First-principles data

compound	space group	functional	result
InGa$_3$Sn$_3$	R-3	r2SCAN	bare plasma frequency ω$_{pl}$ 5.61 eV; Fermi-surface rms average of v$_F$ 8.19 ×10⁵ m/s; product of resistivity and mean free path 14.0 ×10⁻¹⁶ Ω m²; smallest principal plasma frequency 5.41 eV; plasma frequency along the direction where it is highest 5.70 eV; best-axis ρλ 13.6 ×10⁻¹⁶ Ω m²
Sr$_2$RhCu	Amm2	r2SCAN	reflectance at 450 nm 44 %; reflectance at 550 nm 45 %; reflectance at 633 nm 49 %; reflectance at 650 nm 49 %
SrRuVO$_6$	P3	r2SCAN	shear modulus of elasticity 43.7 GPa; modulus of elasticity 115 GPa; Poisson's ratio σ 0.31; theoretical density 4.64 g/cm³; bulk modulus of elasticity 94.2 GPa; elastic anisotropy index Aᵁ 1.3
pyrochlore Y$_2$Pt$_2$O$_7$	-	r2SCAN	average volume of yttrium atoms by Bader partitioning 12.0 Å³; average volume of platinum atoms by Bader partitioning 13.1 Å³; average volume of oxygen atoms by Bader partitioning 11.7 Å³
Ag$_2$Mo$_3$OSe$_6$	P-62m	HSE06	largest absolute integrated magnetization in any O atomic sphere 0.53 Bohr magnetons
(H$_5$O$_2$)$_2$(SO$_4$)	P-42$_1$c	r2SCAN + SOC	r²SCAN energy gap with spin-orbit interaction 6.28 eV
FeRuRh$_6$	P4/mmm	r2SCAN	ΔE$_f$ -0.05 eV per atom
SrPtP$_2$	Cmcm	r2SCAN	reflectance at 450 nm 36 %; reflectance at 550 nm 37 %; reflectance at 633 nm 38 %; reflectance at 650 nm 39 %
La6Bi5Te	C2/m	r2SCAN+rVV10	single-crystal elastic constant C44 47.1 GPa; single-crystal elastic constant C55 46.8 GPa; single-crystal elastic constant C66 32.9 GPa; single-crystal elastic constant C15 -19.5 GPa; single-crystal elastic constant C25 19.7 GPa; single-crystal elastic constant C35 0.1 GPa
Ba3Co(CN)3	P63/m	r2SCAN	average volume of barium atoms by Bader partitioning 27.8 Å³; average volume of cobalt atoms by Bader partitioning 20.1 Å³; average volume of carbon atoms by Bader partitioning 11.5 Å³; average volume of nitrogen atoms by Bader partitioning 20.3 Å³
Ti$_8$SnBi$_2$	C2/m	r2SCAN	magnetic moment 0.00 μ_B/atom
Ti4SnBi	C2/m	r2SCAN	distance between nearest titanium atoms 2.86 angstrom; shortest Ti–Sn distance 2.91 angstrom; shortest Ti–Bi distance 2.94 angstrom
BaInCr$_2$O$_8$	P-3	r2SCAN+U	magnetic polarization J 0.063 T; spin polarisation P(E$_F$) 100 %
Ca8PdCu2	Cm	r2SCAN	ΔE$_f$ -0.10 eV per atom
Na$_3$MnCl$_6$	P2$_1$/c	r2SCAN+U	ΔE$_f$ -1.74 eV per atom
PrPdAl	P-62m	r2SCAN	Pr 5d orbital occupancy per atom 2.2; centroid of the occupied Pr 5d PDOS (E$_F$ = 0) -2.26 eV; Pd 4d orbital occupancy per atom 9.2; centroid of the occupied Pd 4d PDOS (E$_F$ = 0) -3.53 eV; Al 3p orbital occupancy per atom 2.2; centroid of the occupied Al 3p PDOS (E$_F$ = 0) -2.37 eV